trigonal AgAu (P-3m1, No. 164), neutral V_Ag, in the gold-rich limit, using a cell of 36 atoms by DFT (r2SCAN) → formation energy 0.62 eV
orthorhombic Pt3NiS4 (Fmmm, No. 69) by PET-OMat-S (machine-learned potential) → volume 18.2 A^3/atom